Formula	Symmetry	System	Method	Remark	Vacuum work function [eV]
CsCl-type ScZn	-	(110) surface, film thickness 9.3 Å	PBEsol	-	3.84
Ta$_{8}$Ti	I4/mmm	(100) surface, film thickness 9.8 Å	vdW-DF	-	3.11
ScHfN2	P4/mmm	(110) surface, 6.7 Å film	PBEsol	-	2.21
AgZn$_{4}$	C2/m	(001) surface, film thickness 11.0 Å	r2SCAN	-	4.16
As$_{2}$BaNbRh	I$\bar{4}$m2	(100) surface, film thickness 8.2 Å	HSE06	-	3.90
CaGa$_{2}$Sn	Pnma	(100) surface, film thickness 10.7 Å	HISS	doubtful	3.78
Co$_{4}$FeNi$_{7}$	P$\bar{1}$	(001) surface, film thickness 6.0 Å	r2SCAN+rVV10	-	5.07
Ga$_{2}$NY$_{4}$	I4/mmm	(001) surface, film thickness 14.8 Å	LDA	-	3.02